Simulation summary

aphthitalite (K1.5Na0.5SO4) by r2SCAN → E_f -2.03 eV/atom